Ru2TlGe2 (space group I4/mmm, no. 139) by DFT-r2SCAN => cell volume per atom 17.9 Å^3/atom
half-Heusler MgNiBi (space group F-43m) by DFT-PBE => cell volume per atom 20.6 Å^3/atom
LiYSiO4 (space group P21/c, no. 14) by DFT-r2SCAN => cell volume per atom 11.1 Å^3/atom
La2FeReN5 (space group P4/mmm, no. 123) by DFT-r2SCAN => theoretical density 8.47 g/cm3, formation energy with respect to competing phases 22 meV/atom, cohesion energy 5.81 eV/atom, DOS at EF 0.17 per eV per atom